DFT results

When Nb3Ir [Pm-3n] is calculated with vdW-DF-cx (remark: doubtful: it includes the strain energy of another functional's geometry), the formation energy from the elements is -0.4 eV per atom.

When tantalum vanadium carbide (TaVC2) [P-6m2, hexagonal] is calculated with r²SCAN (remark: doubtful: it includes the strain energy of another functional's geometry), the formation energy from the elements is -0.2 eV per atom.

When barium tantalum tin oxide (Ba2TaSnO6) [Fm-3m, cubic] (SL with (m, n) = (1, 1)) is calculated with GGA-PBEsol, the formation energy from the elements is -2.6 eV per atom.

We ran GGA-PBEsol on NiCoAsP [P3m1, trigonal] (SL with (m, n) = (3, 3)) (remark: doubtful: it includes the strain energy of another functional's geometry) and found that its formation energy from the elements is -0.4 eV per atom.

When Mn2NiCuBiSb [P-4m2] (2 + 2 superlattice) is calculated with SevenNet-0 (machine-learned potential), the formation energy from the elements is 0.0 eV per atom.

When ordered Ga0.75Al0.25Sb0.5As0.5 [Pmm2, orthorhombic] (SL with (m, n) = (2, 2)) is calculated with r²SCAN, the formation energy from the elements is -0.3 eV per atom.

We ran PBE+D3(BJ) on ordered Ga0.5Al0.5As0.5Sb0.5 [R3m, rhombohedral] (remark: doubtful: it includes the strain energy of another functional's geometry) and found that its formation energy from the elements is -0.2 eV per atom.

We ran PET-MAD-S 1.6+D3(BJ) (machine-learned potential) on SbAsSSeI2 [Pm, monoclinic] (SL with (m, n) = (1, 1)) and found that its formation energy from the elements is -0.4 eV per atom.